Simulation summary

r²SCAN run on O8SiSn3 (P2/m) finished: maximum zone-centre vibrational frequency of the computational cell = 863.2 cm⁻¹